First-principles data

When Rb$_2$ClBr (space group P4/mmm, no. 123) (+3% biaxial strain in the (001) plane, other dimensions held) is calculated with GGA-PBE (remark: without LO-TO splitting), the ω$_{max}$(Γ) is 113 cm^-1.